First-principles data

crystal & symmetry & system & functional & remark & result \\
\hline
Ta8Ni & I4/mmm & (110) surface, 20.2 Å film & HSE & - & density of states within about 0.2 eV of the Fermi level 0.774 states/eV per atom \\
β-zinc diphosphide & P2$_1$/c, no. 14 & mercury substituting for zinc (site 2 of 2), 1 in 16 & r²SCAN & - & lattice constant a 8.849 Å; lattice constant b 7.277 Å; lattice constant c 7.562 Å; mean distance from the doped site to its 4 nearest neighbours 2.533 Å; change in volume per atom 0.987 % \\
rutile-type nickelous fluoride & - & - & PBEsol+DMFT & - & largest lasting moment of a d shell in the paramagnet 1.933 μB; largest instantaneous moment of a d shell 1.950 μB \\
trigonal PtSSe & P-3m1, no. 164 & 2D slab, 2 layers & rev-vdW-DF2 & - & cleavage energy 0.42 J/m2 \\
scheelite-type SrMoO4 & I41/a & Sc substituting for Sr, 1 in 4 & r²SCAN & - & lattice constant a 5.265 Å; lattice constant c 11.57 Å; mean distance from the doped site to its 8 nearest neighbours 2.317 Å; change in volume per atom -8.586 % \\
hexagonal SnCa$_3$(10-11) slab & P6$_3$/m, no. 176 & 12.4 Å film & r²SCAN & - & density of states within about 0.2 eV of the Fermi level 0.544 states/eV per atom \\
Ni7Cu2 & P-31m & - & LDA & - & net moment 0.36 μB/atom \\
tetragonal PdTi$_2$Si$_2$ & P4/mbm, no. 127 & neutral silicon-on-titanium antisite, 30-atom cell & GGA-PBEsol & - & density of states within about 0.4 eV of the Fermi level 0.605 states/eV per atom \\
orthorhombic Ba$_4$P$_2$O(1 1 0) slab & Cmce, no. 64 & 16.2 Å film & HSE & - & mean distance to the nearest neighbour 2.810 Å; distance between the film's outermost nuclei 15.70 Å; shortest distance between two atoms 2.525 Å \\
Al$_3$CuFe$_2$ & - & (110) slab, about 8 Å thick, with Mn for the outermost Cu & r²SCAN & - & computed band gap 0.00 eV \\
cubic FeSeS(0 0 1) slab & P2$_1$3, no. 198 & 11.0 Å film & r²SCAN+rVV10 & - & surface energy 1.30 J/m2 \\
monoclinic YBa$_2$B$_2$O$_6$Cl & P2$_1$/m, no. 11 & lutetium substituting for yttrium, 1 in 4 & optB88-vdW & doubtful: it includes the strain energy of another functional's geometry & substitution energy 0.33 eV \\